## MnPd5 [Cmmm, #65]
DFT (LDA) results
electronic density of states near the Fermi level (within about 0.2 eV): 1.246 states/eV per atom
spin polarisation near the Fermi level: 15.65 %
largest atomic spin magnetic moment: 3.769 Bohr magnetons

## ordered PbS0.2Te0.8 [R-3m, #166]
DFT-PBEsol results
compression modulus: 47 GPa

## PbSnSSe [R3m, #160]
SevenNet-0 (machine-learned potential) results
atomic volume: 27.6 A^3/atom

## Nb2S [P4/nmm, #129], +3% uniaxial strain along [110]
r²SCAN+D3(BJ) results
remark: without LO-TO splitting
highest optical phonon frequency at Γ: 323 cm^-1

## La2CuAl3 [Cm, #8]
vdW-DF3-opt2 results
calculated bandgap: 0.00 eV

## ordered Cd0.8Hg0.2S [I-4m2, #119]
DFT-HSE06 results
remark: without LO-TO splitting
highest optical phonon frequency at Γ: 292 cm^-1

## BaGaAlSe4 [P4/nbm, #125], -0.75% biaxial strain in the (001) plane
MACE-MPA-0 (machine-learned potential) results
minimum optical phonon frequency ω_min at the Γ point (imaginary modes negative): 35.92 cm^-1

## Ti3InN [Cmmm, #65]
MACE-MPA-0 (machine-learned potential) results
G_Hill: 53.62 GPa
E_VRH: 139.1 GPa
polycrystalline Poisson's ratio ν (Hill average): 0.297
polycrystalline longitudinal sound velocity: 5.667 km/s
vt (polycrystal): 3.043 km/s
Debye characteristic temperature from elastic data: 404.6 K

## K2AuCuTe2 [P-6m2, #187]
DFT-r2SCAN results
lattice parameter a: 4.604 Å
c: 9.901 Å
theoretical density: 5.427 g/cm³
avg. NN distance rNN: 2.980 Å

## double perovskite Ba2ScNbO6 [Fm-3m]
DFT-r2SCAN results
remark: doubtful: two programs disagree under PBEsol
total (electronic + ionic) dielectric constant: 47.3
observed: Ba2ScNbO6 (phase not stated): static permittivity 35.7 (ceramic, microwave)

## BaCdO2 [R-3m, #166]
DFT-PBEsol results
remark: doubtful: two programs disagree under PBEsol
E_VRH: 47.32 GPa
vt (polycrystal): 1.528 km/s
Debye characteristic temperature from elastic data: 203.3 K

## titanite-type CaSi2O5 [C2/c, #15]
MS1 results
calculated bandgap: 5.64 eV